Computed values

DFT-PBEsol run on Ge2SiC2 [Ima2] finished: density of states within about 0.2 eV of the Fermi energy = 0.340 states/eV per atom
r²SCAN+rVV10 run on HfSnPt2S8 [P2/m] (remark: doubtful: the gap is so narrow that the bands may be crossed or inverted) finished: calculated E_gap = 0.0 eV
BLYP run on Sn3SiO8 [C222] finished: average electron effective mass = 0.28 m0
DFT-HSE06 run on InAl5P2As4 [P3m1], at 2 GPa finished: average electron effective mass = 0.33 m0
DFT-r2SCAN run on Mo5Ag2 [C2/m] finished: avg. NN distance at the Ag site (12 neighbors) = 2.844 angstrom
DFT-r2SCAN run on Nb2V2C3 [C2/m] finished: average volume per atom = 11 Å³/atom
DFT-r2SCAN run on Hf3InP [Cmcm], +1.6% uniaxial strain along [010] finished: longest Hf–neighbour distance in the first coordination sphere = 2.509 angstrom
DFT-HSE06 run on Mg2SnZnO4 [P2/m] (remark: doubtful) finished: harmonic mean of the directional hole effective masses = 1.122 m0